Task: estimate the AM05 result for Pd substituting for Ag in Ca3Ag2Al7 (R-3m) (1 in 8).
Answer: density of states within about 0.4 eV of the Fermi level 0.403 states/eV per atom

Task: estimate the BEEF-vdW result for a neutral O vacancy (Vac_{O}) (site 3 of 3) in VSrP2O8 (C2/m, monoclinic) (48-site supercell, all Δμ = 0 relative to the elemental phases) (remark: doubtful: it includes the strain energy of another functional's geometry).
Answer: defect formation energy 4.19 eV

Q: What does DFT (r2SCAN) give for Pb7Pt3 (Im-3m, cubic)?
A: The lattice constant a is 10.07 Å, the density is 13.25 g/cm³, the mean distance to the nearest neighbour is 2.931 Å and the mean distance from Pt to its 9 nearest neighbours is 3.000 Å.

Q: What does hybrid DFT (HSE06) give for a neutral Sr interstitial in SrNi4SbAs2 (P4/mmm) (32-atom cell, from the pure elements) (remark: doubtful: it includes the strain energy of another functional's geometry)?
A: The defect formation energy is 2.19 eV.